Simulation summary

HSE06 on r2SCAN geometries run on low-density amorphous structure of InGaZnO4 at 5.24 grams per cubic centimetre, O atom (bonded to 1 In, 1 Ga and 2 Zn; 2.94 Å from the defect) at an O vacancy (charge 0; the missing O was bonded to 1 In, 1 Ga and 2 Zn; nearest metals Ga at 1.5 Å, In at 1.9 Å, Zn at 2.4 Å, Zn at 2.5 Å and Zn at 3.6 Å) (remark: such values missed their lab check; a learned potential made the glass) finished: electric quadrupole coupling constant C_Q of the O-17 nucleus = 3.33 MHz
HSE run on alpha-quartz silica, Y substitutional on Si (Y_Si), net spin 2 μB at charge +1 and 1 μB at charge 0 (remark: it has rearranged away from the named sites; the same atoms are lower as another defect; such values missed their lab check) finished: FWHM at 0 K of the luminescence from electron capture by a centre of charge +1 = 0.58 eV
DD-RSH-CAM run on molybdenite (molybdenum disulfide) (space group P63/mmc), N at an interstitial site (N_i) (remark: a lower state may be missing; this method missed its lab check) finished: maximum stable charge state, q_max = 0.00 e, q_min (lowest stable charge state) = -1 e
HSE run on nitrided SiO2 on (110) silicon, Si atom (bonded to 4 O at 1.60 to 1.63 Å; 6.2 Å into the amorphous SiO2 from the interface) in a stack (remark: one small model of the interface) finished: net charge on Si from ground-state IAO population analysis = 1.85 e
PBEsol + non-self-consistent spin-orbit coupling on rescaled r2SCAN geometries run on NbAs (space group I41md) (remark: not checked against measurements) finished: area-normalised bulk conductance in the ballistic limit ([11-1] direction, 300 K) = 0.0286 ×10¹⁵ S/m²
transition-state theory on optB88-vdW//r2SCAN+rVV10 run on bare Mo(110) slab, reaction Ru(tmm)(CO)3 → C7H5O3Ru* + H* (by C-H scission; Ru(tmm)(CO)3 = tricarbonyl(trimethylenemethane)ruthenium) at a full inhibitor layer of butanal (bound by butanal → C4H7O* + ½ H2; 5.9 per nm²), 1.54 nm² cell, gas at 10 Pa (remark: not checked against measurements; a higher saddle may lie on the way; an unconfirmed saddle; the inhibitors move aside, over an unknown barrier; with estimated vibrations) finished: activation energy for reaction out of the adsorbed state from the Arrhenius equation at 250 °C = 3.19 eV, log10 of the surface reaction rate constant relative to the adsorbed state, k in s⁻¹, T = 250 °C = -20.1, log10 of the back-reaction rate constant in s⁻¹ at 250 °C = 4.0, log10 of the reaction probability per impingement at T = 250 °C = -33.1
r²SCAN run on monoclinic zirconia, N at an interstitial site (N_i), charge +1, atom: O with 1 N at 1.46 Å and 3 Zr at 2.15 to 2.39 Å, 1.5 Å from the defect finished: net Bader charge on O in the ground state = -0.93 e, shift in the QTAIM atomic charge of O from its value in the defect-free crystal = 0.37 e
DLPNO-CCSD(T)/CBS//B3LYP-D4 plus ωB97M-V/SMD solvation with no outer waters and a literature proton hydration energy run on aqueous equilibrium [Hf(OH)4(H2O)2] + NO3⁻ + H⁺ ⇌ [Hf(NO3)(OH)3(H2O)3], ligand, in any protonation state: nitrate (remark: not checked against measurements, and ωB97M-V/SMD's mean absolute error on binding constants is 8.1 log units) finished: log10 equilibrium constant (25 °C) = 2.0